Formula & Symmetry & Theory & Result \\
\hline
Pa₂FePt₃Si₄ & P-4m2 & r2SCAN & mean Bader basin volume (Pa) 20.1 Å³; mean Bader basin volume (Fe) 13.1 Å³; mean Bader basin volume (Pt) 23.0 Å³; mean Bader basin volume (Si) 11.3 Å³ \\
MgPSeS₂ & C2/m & r²SCAN+rVV10 shifted to the HSE06 gap & onset of direct absorption at 1 per μm 3.87 eV; calculated onset above band gap 0.42 eV; onset of direct absorption at 10 per μm 4.33 eV; direct absorption at 589 nm 0.00 per μm; efficiency of an ideal solar cell 0.5 μm thick by direct absorption 0.3 % \\
Sc₃CoAl₃Ge₂ & P-62m & r2SCAN & permittivity at 633 nm (ε1) 11; permittivity at 633 nm (ε2) 20 \\
ZnAsF₅ & C2/c & r2SCAN & field gradient Vzz (Zn) 9.79 ×10²¹ V/m²; field gradient's asymmetry (Zn) 0.71; quadrupole coupling size (Zn) 28.9 MHz; highest NQR line (Zn) 8.02 MHz; field gradient Vzz (As) -22.9 ×10²¹ V/m²; field gradient's asymmetry (As) 0.18 \\